DFT results

| formula | case | method | remark | lower limit of log10 of the uptake rate on TiN(100) over that on SiO2 (150 °C) | upper limit of log10 of the uptake rate on TiN(100) over that on SiO2 (150 °C) |
|---|---|---|---|---|---|
| TiN(100) (bare) versus OH-terminated a-SiO2 at 4.1 per nm² | initial uptake of dicarbonyl(methylcyclopentadienyl)(nitrosyl)molybdenum after the inhibitor acetylacetone (enol) (100 Pa; a layer with a one-molecule gap in each cell wherever it stays), precursor at 10 Pa | transition-state theory on optB88-vdW//r2SCAN+rVV10 (no better than guessing on published processes) | r2SCAN+rVV10 missed its lab check on sticking probabilities; first steps on ideal surfaces, not a film's selectivity; one patch of a glass that a learned potential made; the limits are for a further step that takes 1 s or no time; the slab has a lower form; this approach missed its lab check on selectivity; uptake on TiN(100) is rough | -7.6 | 3.4 |